Calculated properties

8-layer WS₂ with AbA BcB CaC AbA BcB CaC AbA BcB stacking, sites lettered from the bottom, anions in capitals by r2SCAN+rVV10 → Δz between the facing atomic planes of layers 7 and 8 (bottom layer = 1) 3.132 Å